formula, system, method, remark, result
Mn substituting for Ru at the metastable form of the coincidence interface of RuAl(110) with O-terminated α-quartz SiO2(0001), "substituting for Ru 2.6 Å from the interface plane, one solute atom per 1.26 nm², matched at 10:6 surface cells, rotated by 0°, SiO2 strained by 1.1% and -1%", r2SCAN, "not checked against measurements; an idealized interface, with no sites tried inside the SiO2; the partner has distorted; the clean interface may be only metastable; the host has moments that may be an artifact; the interface was relaxed in a higher electronic state", "solute binding energy relative to a substitutional site in bulk RuAl, negative if bound -1.04 eV"
Si substituting for Ru at the coincidence interface of RuAl(110) with N-terminated TiN(111), "1.64 nm² of interface per solute atom, surface cell ratio 13:21, relative rotation 11.3°, residual TiN strain 1.7% / -1.2%", RPBE, "not checked against measurements; an idealized interface, with no sites tried inside the TiN", min E_seg vs. substitutional solute in bulk RuAl (E_seg < 0: segregation favored) -1.30 eV
Cu substituting for Al at the Σ5 (310)[001] symmetric tilt grain boundary in RuAl with the CsCl structure, "Al substitutional site, 0.9 Å off the boundary plane, 1 solute/0.84 nm²", r2SCAN, not checked against measurements, "solute binding energy relative to a substitutional site in bulk RuAl, negative if bound -0.51 eV"
Cu substituting for Ru at the coincidence interface of RuAl(110) with Si-terminated 3C-SiC(111), "substituting on the most compressed Ru site, one solute atom per 1.64 nm², matched at 13:20 surface cells, rotated by 16.1°, SiC strained by 0.8% and -1.3%", r2SCAN, "not checked against measurements; an idealized interface, with no sites tried inside the SiC; the host has moments that may be an artifact", "solute binding energy relative to a substitutional site in bulk RuAl, negative if bound 0.12 eV"